Computed values

C at the asymmetric 35.4° grain boundary (1 -4 1)/(-11 -4 5) (Σ27) in bcc Mo (lowest-energy configuration found, 1.58 solute atoms/nm²) was studied in LAK + Landauer transport (remark: the same calculation in r2SCAN missed its lab check on pure metals' clean boundaries; the solute changed the boundary's structure), where its solute-induced increase in specific grain boundary resistance equals 0.044 fΩ m², its resistance–area product (RA) equals 1.04 fΩ m², its R̄ (incident from (1 -4 1) grain) equals 55.4 %, its R̄ (incident from (-11 -4 5) grain) equals 54.6 % and its Landauer–Büttiker conductance per unit area equals 0.5288 ×10¹⁵ S/m².